1. In/Ta-substituted SrHfO3 in the perovskite structure (1 Hf-site In and 1 Hf-site Ta per 8 f.u.), most stable configuration found, fully relaxed, P-1 symmetry, pseudocubic a ≤ b ≤ c: PBEsol on r²SCAN+rVV10 geometries (remark: not checked against measurements) mean Born effective charge Z*aa of Sr 2.48 e, average Z*bb(Sr) 2.54 e, mean cc component of the Born effective charge tensor of Sr 2.54 e, mean Born effective charge Z*aa of Hf 5.72 e, average Z*bb(Hf) 5.71 e, mean cc component of the Born effective charge tensor of Hf 5.70 e
2. amorphous In-Ga oxide (In:Ga = 1:1), O atom (bonded to 2 In and 1 Ga; 3.07 Å from the defect) at interstitial H (charge -1; as a hydroxyl; nearest metals In at 2.4 Å, Ga at 2.4 Å, Ga at 2.5 Å, Ga at 2.8 Å and Ga at 3.1 Å): LAK on r²SCAN geometries (remark: such values missed their lab check; a learned potential made the glass; it may ionize in a larger cell; metals trap two of the electrons, and in HSE06 such forms are almost never as stable as charge +1; the sign means little, as η is near 1) ¹⁷O quadrupole coupling constant (C_Q) 4.12 MHz
3. 2L-SnS2 (antiparallel, AbC AcB → AbC BaC sliding), under -4% biaxial strain, stacking listed bottom to top, anions in uppercase: rev-vdW-DF2 (remark: not checked against measurements) maximum interlayer shear stress 337 MPa
4. RhF4 adsorbed on Si-terminated MnP-type RhSi(011) (axes b < a < c) precovered with 7.6 F per nm², simulation cell of 1.58 nm² in the surface plane: rev-vdW-DF2 (remark: the surface itself rearranges; an adsorbed state may be short-lived; the search may have missed a lower arrangement of the layer) d_min(Rh–Si), adsorbate Rh to surface Si 2.78 angstrom, shortest rhodium-rhodium bond from adsorbate to surface 2.79 angstrom, d_min(F–Si), adsorbate F to surface Si 1.68 angstrom, d_min(F–Rh), adsorbate F to surface Rh 2.24 angstrom, longest Rh-F bond length in the adsorbate 2.14 angstrom
5. gas-phase dissociative electron attachment e⁻ + Co(CO)2(NO)(SMe2) → Co(CO)(NO)(SMe2)⁻ + CO: r²SCAN-D4//ωB97X-D3(BJ) (remark: not checked against measurements) Eth (thermochemical, 0 K) 0.98 eV
6. amorphous InGaZnO4 with a surface OH density of 6.9 nm⁻², band of the Ga-O stretch of O bonded to three Ga and Zn (mixed with the Zn-O stretch of O bonded to three Ga and Zn; one mode per cell) at the reacting site before the step O-GaMe2* + H2O → O-GaMe(OH)* + CH4 (earlier: GaMe3 binds at O-H and loses Me as CH4), lateral cell size 1.2 nm²: DFT-PBEsol (remark: not checked against measurements; one small patch, and a learned potential made the glass; noisy force constants; less sure, as it couples to atoms that were held; rough, from few k-points) infrared intensity per cell, sum of the two in-plane polarizations 110 km/mol
7. Si•(O₂Si) dangling bond near the Si(001)/SiO2 boundary in interface model 2, 0.9 Å into the amorphous SiO2 from interface 1, total charge 0, reaction: Si• + HF → Si-F + H: r²SCAN+rVV10 (remark: one path at one site in one model; an end point may not be fully relaxed; not checked against measurements) ΔE_rxn (separated reactants → separated products) -0.63 eV
8. nickel monoaluminide in Pm-3m, cubic, K diffusing by the vacancy mechanism, substitutional on the Ni site, paired with a Ni vacancy, chemical potentials limited by the elemental phases or spontaneous vacancy formation, competing compounds neglected: DFT-r2SCAN (remark: this method missed its lab check; may not be converged with the cell's size; an upper bound; diffusion in real samples may be far faster) activation energy of diffusion with equilibrium vacancies, Ni-rich 3.65 eV, activation energy of diffusion with equilibrium vacancies, Al-rich 2.59 eV
9. gallium mononitride, P–vacancy defect pair (P_{N}–Va_{Ga}), overall spin moment 0 μB when the defect charge is -1, 1 μB when it is -2: DD-r²SCAN (remark: the same atoms are lower as another defect; a lower electronic state was found; other motions may carry the capture; such barriers missed their lab check, and real ones can be far lower) Marcus barrier for valence-band hole capture by the -2 charge state 0.48 eV
10. antipolar o-Hf0.5Zr0.5O2 (Pbca) with 12.5% of cation sites occupied by Y and 6.25% by W, σ = 0, single SQS configuration, Hf13Zr13Y4W2O64: r²SCAN+rVV10 (remark: not checked against measurements) min(apc, bpc, cpc) 5.043 angstrom, length of the middle pseudocubic axis 5.093 angstrom, longest pseudocubic lattice constant 5.259 angstrom
11. gold dialuminide in Fm-3m, cubic, freestanding 1.7-nm-thick (100)-oriented thin film, conduction along [011] at 300 K, 11 layers of atoms, each face ending in aluminum: PBEsol + non-self-consistent spin-orbit coupling on rescaled r²SCAN geometries (remark: not checked against measurements) Sharvin conductance per width GSh/W at a Fermi-level offset of -0.2 eV 14.2 G₀/nm, Sharvin conductance per width GSh/W at a Fermi-level offset of -0.1 eV 14.6 G₀/nm, Sharvin conductance per width GSh/W at a Fermi-level offset of +0.1 eV 13.2 G₀/nm, Sharvin conductance per width GSh/W at a Fermi-level offset of +0.2 eV 13.0 G₀/nm
12. bare (001) surface of C54-TiSi2, surface Ti atom (bonded to 8 Si, and to N of the adsorbate; 0.2 Å above the adsorbate-free surface's top heavy atom; one of 2 alike) beside intact adsorbed Hf(NEtMe)4, adsorbed at an areal density of 0.64/nm²: r²SCAN ΔSCF on r²SCAN+rVV10 geometries (remark: its lab check passed, but had no case like this; the thin slab distorts; the surface is metastable, as it has a lower form; its calibration, in a metal, may not carry over) Ti 2p3/2 binding energy (referenced to the Fermi level, calibrated to one measured line) 454.21 eV